Simulation summary

alpha-SnO, hafnium-on-tin substitution, with the pure elements as reservoirs | rev-vdW-DF2 with HSE06 band edges (remark: an unsure finite-size correction; not checked against measurements) | formation energy with Fermi level in mid gap -2.08 eV | most stable charge with Fermi level in mid gap 1 e
reaction Mo((CH3)3CN)2(N(CH3)2)2* + H* → Mo((CH3)3CN)2(N(CH3)2)* + HN(CH3)2* on Si-terminated Mo3Si(110) | r2SCAN+rVV10//rev-vdW-DF2 (remark: the same calculation in rev-vdW-DF2 missed its lab check; a lower path, on which other bonds change too, may exist) | activation barrier from the separately adsorbed reactants 1.25 eV